Calculated properties

Within r2SCAN+rVV10, the reaction N2H4(g) + H* → N2H3* + H2(g) (exchange with a surface group; the molecule's H atom bonds to the surface group's H atom, and the rest of the molecule stays on the surface) at a surface Ga atom on otherwise clean GaN(11-20) (1.14 nm² cell) (remark: its k-points omit Γ, so the gap may be too wide) is found to have a lowest unoccupied level of the slab (after the step, with any gaseous product gone, relative to vacuum) of -2.71 eV.
Ti-doped antipolar orthorhombic Pbca Hf0.5Zr0.5O2 with 12.5% of the cation sites occupied by Ti (-2% biaxial strain relative to the polar phase's (001) plane, lowest-energy orientation for this phase, one Hf14Zr14Ti4O64 SQS cell) was studied in r2SCAN+rVV10, where its effective coordination number of O equals 3.4 and its mean bond length of O equals 2.119 Å.
Within r2SCAN ΔSCF on r2SCAN+rVV10 geometries, a surface Al atom (bonded to 9 Al, and to Ti of the adsorbate; 0.1 Å below the adsorbate-free surface's top heavy atom; one of 2 alike) beside the adsorbed product of the step TiCl4 → TiCl3* + Cl* on bare Al(111) slab (surface coverage 0.91 nm⁻²) (remark: its lab check passed, but had no case like this; the product may have lower forms) is found to have a core-level Al 2p3/2 binding energy (from the Fermi level, calibrated to one measured line) of 72.36 eV, a core-level Al 2p3/2 binding-energy shift (relative to the substrate's own line) of -0.29 eV, an initial-state part of the Al 2p3/2 shift (relative to the substrate's own line) of -0.34 eV and a final-state (screening) part of the Al 2p3/2 shift (relative to the substrate's own line) of 0.05 eV.
Within r²SCAN, MgZnO2 (Pmc21) with Nb on 3.12% of the Mg sites (6.6×10²⁰ cm⁻³) (ordered alloy, periodic array of neutral dopants, at the undoped r2SCAN lattice, no spin-orbit coupling) (remark: not checked against measurements) is found to have a mean energy of the minority-spin Nb d level in the conduction band (above the valence band edge) of 5.47 eV, a bottom of the minority-spin Nb d level in the conduction band (above the valence band edge) of 5.17 eV, a top of the minority-spin Nb d level in the conduction band (above the valence band edge) of 5.84 eV, a filling of the minority-spin Nb d level in the conduction band of 0.0 % and a share on Nb of the minority-spin Nb d level in the conduction band of 55 %.
Within rev-vdW-DF2, the reaction N2H4* → NH2NH* + H* on Mo(110) precovered with 5.3 Cl per nm² (1.12 nm² cell) (remark: this method missed its lab check on clean surfaces' barriers; the layer rearranges into a higher form than its reference, and a lower one may exist; any barrier to entering the layer is left out) is found to have an energy of the transition state relative to the gas-phase reactant of -0.77 eV.
Within harmonic transition-state theory on optB88-vdW//rev-vdW-DF2, the reaction Al(Me-amd)I* → Al(Me-amd)* + I* on Al-terminated Ni2Al3(10-11) (Me-amd: N,N'-dimethylacetamidinate) (remark: the same calculation in rev-vdW-DF2 missed its lab check on barriers) is found to have a log10 of the forward rate constant in s⁻¹ (200 °C) of 7.8, a log10 of the forward rate constant in s⁻¹ (300 °C) of 8.7, a log10 of the forward rate constant in s⁻¹ (400 °C) of 9.3 and a log10 of the backward rate constant in s⁻¹ (300 °C, per site at unit coverages) of 9.1.
Interstitial C next to interstitial N in 4H-SiC (P63mc) (in its lowest form at each charge) was studied in HSE06 (remark: not checked against measurements), where its change in formation energy at a hydrostatic volume change of -1.5% (charge -1, Fermi level at the valence band top) equals 428 meV, its change in formation energy at a hydrostatic volume change of +1.5% (charge -1, Fermi level at the valence band top) equals -416 meV, its change in formation energy at -2% biaxial strain in the (001) plane (charge -1, Fermi level at the valence band top) equals 1087 meV, its change in formation energy at +2% biaxial strain in the (001) plane (charge -1, Fermi level at the valence band top) equals -1209 meV, its change in formation energy at -1% strain under uniaxial stress along [100] in the most favourable orientation (charge -1, Fermi level at the valence band top) equals 33 meV and its change in formation energy at +1% strain under uniaxial stress along [100] in the most favourable orientation (charge -1, Fermi level at the valence band top) equals -461 meV.
the C2H6 + bare rutile SnO2(110) system (non-dissociative adsorption, θ = 0.78 nm⁻²) was studied in r2SCAN+rVV10, where its deformation energy of the surface equals 0.04 eV, its deformation energy of the adsorbate equals 0.08 eV, its interaction energy of the deformed adsorbate and surface equals -0.69 eV and its nonlocal dispersion term of the adsorption energy equals -0.25 eV.
An O atom (bonded to 3 Ga; 3.85 Å from the defect) (the lower in coupling of 2 such) at an O vacancy (charge +2; the missing O was bonded to 3 Ga; nearest metals Ga at 1.7 Å, Ga at 2.1 Å, Ga at 2.8 Å, Ga at 3.1 Å and Ga at 3.6 Å) in Ga2O3 with an amorphous structure was studied in LAK on r2SCAN geometries (remark: such values missed their lab check; a learned potential made the glass; includes a lasting rearrangement of the glass), where its quadrupole coupling C_Q of ¹⁷O equals 5.08 MHz.
Within LAK on r2SCAN geometries, a Ga atom (neighbours O at 1.85, 1.86 and 1.90 Å; H at 1.57 Å; nearest metal Zn at 3.03 Å; 1.57 Å from the defect) at an O vacancy holding one H (charge +1; as H on metal; the missing O was bonded to 1 Ga and 2 Zn; nearest metals Ga at 1.8 Å, Zn at 1.9 Å, Zn at 2.1 Å, Zn at 2.9 Å and Ga at 3.3 Å) in amorphous mixed oxide of indium, gallium and zinc in the atomic proportions 2:1:3 (remark: such values missed their lab check; a learned potential made the glass) is found to have a quadrupole coupling C_Q of ⁷¹Ga of 17.9 MHz and a field-gradient asymmetry η of 0.85.
Within r2SCAN-D4/SMD//B3LYP-D4, the aqueous cleavage of the Si-N bond of Si(NH2)2F-N(SiH3)2 (a cluster model of silicon nitride) by H3PO4 with H3O⁺ (3 further explicit waters, etchant at 1 mol/L, its parts already together, associative path) (remark: this method missed its lab check; in ωB97M-V/SMD it lies below a neighboring minimum, so is no barrier from that side) is found to have a Gibbs energy of the fourth transition state relative to the separated reactants (H transfer, 25 °C) of -88.0 kJ/mol.
A Li atom occupying a Mg lattice site next to a Mg vacancy in magnesium oxide (MgO) (charge -1, spin 1, about C2v symmetry, nucleus: O with 6 Mg at 2.09 to 2.15 Å, 2.89 Å from the atom with the most spin, mean of 2 alike) was studied in DD-PBE0 on HSE06 geometries, where its isotropic ¹⁷O hyperfine coupling a equals -2.50 MHz, its axial ¹⁷O hyperfine coupling b (A∥ = a + 2b) equals -2.89 MHz, its quadrupole coupling eQVzz/h of ¹⁷O equals -0.75 MHz and its net spin on the atom (in its Voronoi cell) equals 0.030 electrons.
Within r2SCAN+rVV10, a wurtzite-phase Al0.67Sc0.33N (0001) layer between two grounded Ru (0001) contacts (8 cation planes thick, ordered alloy with zigzag chains of the rarer cation, hcp Ru strained to fit the film, abrupt single-domain model, with 2/3 N added for each outermost cation at its top interface, at the bottom electrode) (remark: this method missed its lab check; includes any change in the interface's bonding) is found to have a change in the electron barrier on polarization switching (pointing away from the electrode minus toward it) of -0.18 eV and an effective screening length of -0.008 Å.
An ordered monolayer of the phosphonic acid C11H23O3P (R-PO(OH)2 → RPO3H* + H*, R = undec-10-enyl, H* on a surface anion) on clean AlN(10-10) was studied in rev-vdW-DF2 (remark: not checked against measurements; a small difference, which magnifies errors; at one density or more, protons moved, so the layer isn't quite the equation's product), where its reaction energy per added molecule (on going from 2.59 to 3.24 per nm², negative if favourable) equals -7.5 eV.
Interstitial Ga in zinc-blende GaP (F-43m) (net spin 0 μB at charge +1 and 1 μB at charge 0) was studied in HSE06 (remark: one charge is never the lowest (negative U); one vibration describes it poorly; such values missed their lab check), where its Huang Rhys factor (charge +1, from the geometry of charge 0) equals 54, its effective phonon energy (charge +1, along the +1/0 configuration coordinate) equals 19 meV, its effective phonon energy (charge 0, along the +1/0 configuration coordinate) equals 11 meV and its emission width at 0 K (hole capture at charge 0) equals 0.13 eV.
Al on C's site next to O on C's site in C (Fd-3m) (charge -2, spin 1/2, about C1 symmetry, nucleus: C with 4 C at 1.53 to 1.55 Å, 2.31 Å from the atom with the most spin) was studied in HSE06, where its principal ¹³C hyperfine value (smallest in size) equals 53.4 MHz, its principal ¹³C hyperfine value (middle in size) equals 53.5 MHz, its principal ¹³C hyperfine value (largest in size) equals 68.0 MHz and its core-polarization part of the isotropic ¹³C hyperfine coupling equals -3.70 MHz.
Within LC-ωPBE-D3(BJ)/SMD//B3LYP-D4, the titanium silicate model compound Si(OH)3-OTi(OH)3 undergoing Si–O cleavage by OH⁻ in aqueous medium (extra explicit waters: 3, etchant: 1 M, mechanism: associative) (remark: this method missed its lab check; the metal has fewer neighbors than in many solids, so may react far more easily than its film; the metal may hold too few waters; forms with a further bridge, which can be much lower, were left out) is found to have a Gibbs energy barrier at 25 °C (largest rise from the reactants or any minimum reached first) of 65.4 kJ/mol and a log10 of the Eyring rate per bond in s⁻¹ (25 °C, 1 mol/L of etchant) of 1.3.
an individual Au adatom on Rh(111) at +3% (tensile) in-plane biaxial strain was studied in PBEsol, where its distance to the nearest Rh atom (at the easiest hop's saddle) equals 2.58 Å, its height above the clean surface's outermost atom (at the easiest hop's saddle) equals 2.11 Å, its Bader charge (at the easiest hop's saddle) equals -0.17 e and its magnitude of its Hirshfeld spin moment (at the easiest hop's saddle) equals 0.00 μB.
Within LAK on r2SCAN geometries, an In atom (bonded to 6 O; 3.87 Å from the defect) at an O vacancy holding one H (charge -1; as H on metal; the missing O was bonded to 4 In; nearest metals In at 1.8 Å, In at 2.1 Å, In at 2.5 Å, In at 2.5 Å and Ga at 3.4 Å) in amorphous mixed oxide of indium, gallium and zinc in the atomic proportions 4:1:1 (remark: such values missed their lab check, which had only other elements; a learned potential made the glass; it may ionize in a larger cell; metals trap two of the electrons, and in HSE06 such forms are almost never as stable as charge +1) is found to have a quadrupole coupling C_Q of ¹¹⁵In of -120 MHz.
Within G0W0@ωB97X-D3(BJ)//ωB97X-D3(BJ), gaseous As(tBu) (name: (tert-butyl)arsenic) (remark: not checked against measurements) is found to have a binding energy of occupied level 13 (counted from the highest, with levels of like energy grouped) of 19.8 eV, a binding energy of occupied level 14 (counted from the highest, with levels of like energy grouped) of 22.5 eV and a binding energy of occupied level 15 (counted from the highest, with levels of like energy grouped) of 25.5 eV.
A hydroxyl's H at interstitial H (charge -1; with two electrons trapped on metals) in amorphous Ga-Zn-O with Ga:Zn = 5:1 was studied in HSE06 on r2SCAN geometries (remark: such values missed their lab check, which had only other elements; a learned potential made the glass; some sites may ionize in a larger cell; some sites aren't minima in HSE06; most sites include a lasting rearrangement of the glass), where its size of the quadrupole coupling C_Q of ²H (mean over the 7 sites where its O is bonded to 1 Ga and 1 Zn) equals 0.277 MHz.
A Mn atom occupying a Ti lattice site in anatase titanium dioxide (charge +1, spin 2, about Cs symmetry, nucleus: Ti with 6 O at 1.91 to 1.99 Å, 3.0 Å from the atom with the most spin) was studied in r2SCAN on HSE06 geometries (remark: not checked against measurements; a lower, rearranged state exists; a state with opposed spins is lower; the ground state is unsure), where its quadrupole coupling eQVzz/h of ⁴⁷Ti equals -5.60 MHz.
Within HSE06+rVV10 on r2SCAN+rVV10 geometries, single Y atom on freestanding 1H-MoSe2 monolayer with two adjacent Se column vacancies (four Se atoms missing) (remark: not checked against measurements; a trap on the path costs more to leave; the highest hop lies on one face, not in the crossing; leaving the opening costs more) is found to have a barrier to pass through the sheet from where it lands of 0.73 eV.
4-atom Mg cluster on α-SiO2(101) (cristobalite) with a surface F density of 4.9 nm⁻² (minimum-energy configuration found, non-reacted with the surface) was studied in rev-vdW-DF2 (remark: the same calculation in r2SCAN+rVV10 missed its lab check), where its binding energy per atom against isolated adatoms (positive if bound) equals 0.20 eV, its energy to detach one atom as an isolated adatom equals 0.59 eV, its energy per atom relative to the bulk metal equals 1.03 eV, its binding energy per atom against free atoms (positive if bound) equals 0.34 eV and its energy to split into adsorbed clusters of 2 and 2 atoms equals 0.73 eV.